First-principles data

Task: estimate the PBEsol ΔSCF result for Lu4B2O9 (P21/c, no. 14).
Answer: Ce³⁺ Stokes shift 0.18 eV

Q: What does PBEsol ΔSCF give for elpasolite Rb2NaYF6?
A: The Ce³⁺ Stokes shift is 0.84 eV.